First-principles data

compound & symmetry & system & functional & remark & result \\
\hline
AlFe2O7Sr2Y & Ima2, orthorhombic & - & r2SCAN & - & Neel temperature 179 K; mean-field transition temperature TMF 298 K; Curie-Weiss temperature θCW -183 K; magnon bandwidth 48 meV; maximum spin-wave velocity 14 km/s \\
Ga8As7P & F-43m & Mn on Ga's site, site 16e at 0.13 0.13 0.13, in the growth that favours it most & r2SCAN with HSE06 band edges & further charges may be stable & formation energy with the Fermi level at midgap 0.70 eV \\
Fe2OPd & Cm, monoclinic & - & r2SCAN & - & mean net atomic charge of Fe from Bader analysis 0.90 e; mean net atomic charge of Pd from Bader analysis -0.57 e; mean net atomic charge of O from Bader analysis -1.24 e \\
BaFeF6 & R-3m & - & r2SCAN & - & spin stiffness D 139 meV Å²; micromagnetic exchange stiffness 2.0 pJ/m \\